Computed values

- cubic diamond (carbon), B–vacancy complex (B_C–Vac_C), charge 0, spin 1/2, about Cs symmetry: HSE06 (remark: may be spin-contaminated) net spin on all the B atoms -0.01 electrons, net spin on all the C atoms 1.01 electrons
- single substitutional N impurity in the surface plane of W(110), N relaxes off the site: BEEF-vdW on rescaled rev-vdW-DF2 geometries (remark: the same calculation in rev-vdW-DF2 missed its lab check on pure metals; metastable, as the impurity lies lower away from the site) substitution energy (N taken from gaseous NH3 minus 3/2 H2, W returned to solid W) 0.82 eV, segregation energy (from the like site 4.4 Å deep, negative if this site is favored) -2.40 eV
- V_O near the SiO₂/GaN interface on the polar faces of GaN, 6.1 Å into the amorphous SiO2 from interface 1, the Ga face, (0001), of GaN against SiO2, total charge 0, reaction: Si-Si + H2O → Si-OH + H-Si: RPBE + transition-state theory with a kT/h prefactor (remark: one path at one site in one model; may include a change elsewhere in the stack; not checked against measurements) log10 of the zero-point-corrected forward rate per second (at 125 °C) 0.7, log10 of the zero-point-corrected forward rate per second (at 400 °C) 5.9, log10 of the zero-point-corrected reverse rate per second (at 125 °C) -31.7, log10 of the zero-point-corrected reverse rate per second (at 400 °C) -13.3
- Cu + Xe system (two neutral atoms in free space), lowest electronic state found, relative to the separate atoms: scalar-relativistic ωB97M-V (remark: not checked against measurements) interaction energy (0.3 Å apart) 9463.3 eV, interaction energy (0.35 Å apart) 6364.4 eV, interaction energy (0.4 Å apart) 4478.7 eV, interaction energy (0.45 Å apart) 3169.7 eV, interaction energy (0.5 Å apart) 2263.6 eV, interaction energy (0.6 Å apart) 1242.4 eV